Simulation summary

The close-packed ledge of type B (triangular microfacet) on the (111) surface, Ti-terminated, of cubic TiN in #225 (single-height unreconstructed steps separated by 8.6 Å terraces on (221), edge termination ranked second in stability by PBEsol at the centre of the chemical potential window, lowest coordination number 2 on Ti, 0.33 N atoms missing per period with respect to bulk and terraces) was studied in LDA on rescaled PBEsol geometries (remark: such dipoles came out smaller than the few measured ones), where its electric dipole moment of one repeat length of step (positive for work function change ΔΦ < 0) equals 0.482 D.
An unsupported (111) film with a thickness of 0.87 nm, made of orthorhombic TiSi2 in #70 (cell setting a shortest and c longest, 14 layers thick, Si termination top and bottom with the cut 0.28 Å above the next Si layer, ordered adsorbed N at 4.4 nm⁻² on the top side only) was studied in PBEsol on rescaled r2SCAN geometries (remark: this method missed its lab check on elements' work functions), where its work function Φ averaged over both faces equals 4.84 eV.
Al on Hf's site next to S on O's site in monoclinic HfO2 in P21/c (in its lowest form at each charge) was studied in DFT-r2SCAN (remark: its two charges lie on unlike sites or axes; not checked against measurements), where its (3+/−) thermodynamic transition level above the valence band edge equals 1.58 eV, its pressure coefficient of the energy separation from the VBM up to the (+3/-1) level equals 17 meV/GPa and its pressure coefficient of the energy separation from the (+3/-1) level up to the CBM equals -12 meV/GPa.
An F atom (in a molecule with no bond to the surface; bonded to C; one of 6 alike) of intact adsorbed hexafluoroacetylacetone (enol) on a-Si3N4 with 4.3 NH2/nm² and 4.3 NH/nm² (surface coverage 0.86 nm⁻²) was studied in r2SCAN on r2SCAN+rVV10 geometries (remark: one small patch, and a learned potential made the glass; the surface is metastable, as it has a lower form; at best metastable, as a reacted form is lower; less sure, as electrons probably drifted into a level that the hole pulls down), where its Bader atomic charge q(F) in the core-hole final state, hole charge counted equals 0.07 e and its screening electrons gained by the adsorbate with the core hole (Bader count, which overstates charge transfer) equals 0.17.